Ir4Pt4Cu3Ni3 (P1) / LDA (remark: doubtful: it includes the strain energy of another functional's geometry) / energy of mixing from Ir2Pt2Cu3 and Ir2Pt2Ni3 in the C2/m structure 1.538 meV/atom
Ir4Pt4CuNi5 (P-1, no. 2) / HISS (remark: doubtful: it includes the strain energy of another functional's geometry) / energy of mixing from Ir2Pt2Cu3 and Ir2Pt2Ni3 in the C2/m structure 19.34 meV/atom